Task: estimate the DFT-PBEsol result for ordered Sn0.5Ge0.25Si0.25 in Pmm2.
Answer: v_t (polycrystal) 2.486 km s⁻¹ and θ_D from elastic constants 272.2 K

Q: What does rVV10 give for Lu3ScC2F4 in Cm?
A: The v_t (polycrystal) is 2.204 km s⁻¹ and the θ_D from elastic constants is 297.4 K.

Q: What does DFT-PBEsol give for ordered AlAs0.75Sb0.25 in P-4m2?
A: The v_t (polycrystal) is 3.051 km s⁻¹ and the θ_D from elastic constants is 348.9 K.

Q: What does DFT-PBEsol give for K5H4Br in Immm?
A: The v_t (polycrystal) is 2.296 km s⁻¹ and the θ_D from elastic constants is 257.0 K.

Task: estimate the HSEsol result for CuNiRhTi in Pmmm.
Answer: v_t (polycrystal) 3.326 km s⁻¹ and θ_D from elastic constants 479.9 K

Q: What does DFT-PBEsol give for Mg2AsP7 in P1?
A: The v_t (polycrystal) is 3.514 km s⁻¹ and the θ_D from elastic constants is 429.7 K.

Task: estimate the HISS result for GaAl3C2O2 in Fmm2.
Answer: v_t (polycrystal) 5.197 km s⁻¹ and θ_D from elastic constants 766.5 K

Q: What does hybrid DFT (HSE06) give for AuK2Br3Cl in Amm2?
A: The v_t (polycrystal) is 1.245 km s⁻¹ and the θ_D from elastic constants is 127.2 K.

Task: estimate the PET-OMat-S (machine-learned potential) result for In2CdCo6Sc3 in C2/m.
Answer: v_t (polycrystal) 2.670 km s⁻¹ and θ_D from elastic constants 360.8 K

Q: What does DFT-PBEsol give for Al4Ag5Zn3 in Cm?
A: The v_t (polycrystal) is 2.603 km s⁻¹ and the θ_D from elastic constants is 346.6 K.

Q: What does DFT-PBEsol give for InBiCa2S5 in Cmc21?
A: The v_t (polycrystal) is 2.233 km s⁻¹ and the θ_D from elastic constants is 262.6 K.

Q: What does hybrid DFT (HSE06) give for Al3Co2 in I4/mmm?
A: The v_t (polycrystal) is 4.052 km s⁻¹ and the θ_D from elastic constants is 580.9 K.

Task: estimate the hybrid DFT (HSE06) result for ordered InP0.5Sb0.5 in C2/m.
Answer: v_t (polycrystal) 1.894 km s⁻¹ and θ_D from elastic constants 218.9 K

Q: What does DFT (r2SCAN) give for TiHf2SiO8 in I-4m2?
A: The v_t (polycrystal) is 3.500 km s⁻¹ and the θ_D from elastic constants is 520.0 K.

Q: What does optPBE-vdW give for Cd2Be2SeTe3 in Fmm2?
A: The v_t (polycrystal) is 2.008 km s⁻¹ and the θ_D from elastic constants is 220.7 K.

Task: estimate the MACE-MPA-0 (machine-learned potential) result for Ag2LuY3O4 in Amm2.
Answer: v_t (polycrystal) 2.158 km s⁻¹ and θ_D from elastic constants 272.4 K